1. LaPdP (lanthanum palladium phosphide) (P6₃/mmc): r²SCAN theoretical band gap 0.0 eV
2. Rh₂Al₅ intermetallic (P6₃/mmc): r²SCAN wavelength (dip in reflectance) 530 nm, reflectance (dip in reflectance) 48 %
3. PtB (platinum boride) (P3̄m1): r²SCAN states at the Fermi level 0.083 per eV per atom
4. KDySe₂ (potassium dysprosium selenide) (R3̄m): r2SCAN+rVV10 hole mass (in the ab plane) 0.49 m_e, hole mass (along c) 3.0 m_e